freestanding (100)-oriented Hf0.5Zr0.5O2 thin film 6 cation layers thick, cut from the ferroelectric orthorhombic Pca2_1 phase, (1×2) surface cell, no adsorbates, polar axis along [001], Hf and Zr on alternating planes by HSE06 on r2SCAN+rVV10 geometries (remark: this method missed its lab check; the k-mesh can miss a band edge) -> bulk-referenced IP on the positive side of the polarization 8.53 eV, ionisation energy I from bulk Ev at the surface with negative bound charge 8.72 eV
a free-standing (001) film of 6 cation layers cut from brookite (Pbca) TiO2, indexed on a 9.2 × 5.4 × 5.1 Å cell, at -2% biaxial strain, bare by one-shot HSE06 on r2SCAN+rVV10 orbitals and geometries (remark: not checked against measurements; the k-mesh can miss a band edge) -> E_vac − E_VBM averaged over both surfaces 7.93 eV
freestanding (001)-oriented ZrO2 thin film 6 cation layers thick, cut from the ferroelectric orthorhombic Pca2_1 phase, 27 Å² surface cell with 2 F⁻ attached to the positive face and F on 2 of the negative face's O sites, polar along [001], faces identified by polarization as cut by one-shot HSE06 on r2SCAN+rVV10 orbitals and geometries (remark: not checked against measurements; the film left that phase as it relaxed, and what it became depends on the search; the k-mesh can miss a band edge) -> ionization potential (IP) on the positive-polarization side 8.39 eV, IE of the P⁻ face 8.39 eV, electron affinity of the positive polar surface 3.04 eV, electron affinity (EA) on the face with negative polarisation charge 3.04 eV, computed Eg (counting any surface states) 5.34 eV
freestanding (111)-oriented HfO2 thin film 6 cation layers thick, cut from the ferroelectric orthorhombic Pca2_1 phase, polar c axis, 1×2 supercell, 2 OH⁻ adsorbed on the positive surface and as many H⁺ on the negative surface per 90 Å² cell by one-shot HSE06 on r2SCAN+rVV10 orbitals and geometries (remark: not checked against measurements; sensitive to the arrangement of H; the k-mesh can miss a band edge) -> ionization potential (IP) on the positive-polarization side 7.26 eV, IE of the P⁻ face 6.89 eV, electron affinity of the positive polar surface 1.51 eV, electron affinity (EA) on the face with negative polarisation charge 1.14 eV, computed Eg (counting any surface states) 5.75 eV
a free-standing (10-10) film of 6 cation layers cut from wurtzite (P63mc) AlN, 2×1 cell, with 2 HCl taken up on each face per 31 Å² cell by r2SCAN+rVV10 (remark: not checked against measurements; sensitive to the arrangement of H; the k-mesh can miss a band edge) -> E_vac − E_VBM averaged over both surfaces 7.03 eV, mean electron affinity of the two faces 3.28 eV, computed Eg (counting any surface states) 3.75 eV